Crystal, Space group, System, Theory, Electronic DOS in a window of about ±0.4 eV centered on the Fermi energy [states/eV per atom]
tetragonal CoHfSi, "P4/nmm, tetragonal", "neutral silicon self-interstitial, supercell size: 24 atoms", r²SCAN, 0.505
trigonal C5MoSi2Ti2, "P3m1, trigonal", "platinum incorporated on the titanium sublattice (site 1 of 2), 1 out of 8", r²SCAN, 0.244